Calculations on strontium magnesium oxide (SrMg3O4) (space group Cmmm) with LDA yield a volume of 10.9 Å3/atom. Calculations on barium zinc hydride (Ba2ZnH6) (space group P-3m1) ((0001)-plane biaxial strain: -1.2%) with r2SCAN yield a volume of 13.1 Å3/atom.